| Formula | Symmetry | System | Method | Result |
|---|---|---|---|---|
| BaCF | C2/m | +2.4% biaxial strain parallel to (001) | r²SCAN | longest distance from Ba to its first shell of neighbours 3.022 Å; strain normal to the (001) plane -2.241 % |
| BaMgB2O5 | C2, #5 | +1% (100) biaxial strain | HSE | longest distance from Ba to its first shell of neighbours 3.118 Å; strain normal to the (100) plane -0.718 % |
| Ba$_{2}$SnPbO$_{6}$ | C2/m | under uniaxial strain of +2% in the [100] direction | HSE | longest distance from Ba to its first shell of neighbours 3.236 Å; mean transverse strain -0.498 % |
| barium zinc oxide (BaZnO$_{2}$) | Cmcm | -0.5% biaxial strain parallel to (001) | HSE | longest distance from Ba to its first shell of neighbours 2.758 Å; strain normal to the (001) plane 0.350 % |